Computed values

Calculations on a random alloy of Mn1.5Cr0.5B (I4/mcm, no. 140) with DFT (r2SCAN) yield a volume of 9 Å³ per atom. With DFT (r2SCAN), we obtain for Ti2Co (100) (Fd-3m, no. 227) (top layer Ti, then 2 Co and, on the other side, top layer 4 Ti, then Ti) a mean surface energy of 2.26 J/m² and a mean tensile surface stress averaged over directions of 2.0 N/m.